compound & space group & method & result \\
\hline
Ba₃Zn₂In₂ & C2/m & r2SCAN meta-GGA & unsigned quadrupole coupling constant (QCC) of In 249 MHz; highest ν_NQR(In) 40.4 MHz \\
LaMgSb₃ & Pbcm & r2SCAN+rVV10 & unsigned quadrupole coupling constant (QCC) of Mg 1.76 MHz; highest ν_NQR(Mg) 0.479 MHz \\